Simulation summary

| crystal | system | method | remark | result |
|---|---|---|---|---|
| parallel bilayer CaBr2 (CdI2 prototype) in the eclipsed AA stacking AbC AbC | sites lettered from the bottom, anions in capitals | rev-vdW-DF2 | not checked against measurements; sensitive to the choice of valence shells | vdW gap d_vdW (atomic plane to atomic plane) 3.147 Å |
| bilayer of BiTeBr (Te-Bi-Br from the bottom) in AbC BaC stacking | sites lettered from the bottom, anions in capitals | r2SCAN+rVV10 | - | vdW gap d_vdW (atomic plane to atomic plane) 3.148 Å; interlayer shear mode of rigid layers 12.3 1/cm; interlayer breathing mode frequency in the rigid-layer approximation 21.5 1/cm |
| two-layer GaS in parallel orientation (lower layer AbbA, upper layer BccB) | at +2% biaxial strain, sites lettered from the bottom, anions in capitals | r2SCAN+rVV10 | not checked against measurements | vdW gap d_vdW (atomic plane to atomic plane) 3.169 Å; electrostatic potential offset between vacuum plateaus (top minus bottom) -4.8 mV; interlayer shear mode of rigid layers 16.6 1/cm; interlayer breathing mode frequency in the rigid-layer approximation 29.8 1/cm; change in average atomic-site electrostatic potential from the bottom layer to the top layer -5.5 mV; net electron gain of the top layer from the bottom layer 0.45 ×10¹² cm⁻² |